[DFT (r2SCAN)] Ni-Pd compound NiPd₅ (P4/nmm, tetragonal): site magnetic moment (max.) = 0.91 Bohr magnetons, saturation magnetisation μ_0M_s = 0.36 T, abs(P(E_F)) = 71 %, FM stabilisation energy against the most favourable competing order = 21 meV per magnetic atom
[DFT (r2SCAN)] Zr2IrAl3 (P63/mmc): site magnetic moment (max.) = 0.38 Bohr magnetons, saturation magnetisation μ_0M_s = 0.16 T, abs(P(E_F)) = 31 %, FM stabilisation energy against the most favourable competing order = 16 meV per magnetic atom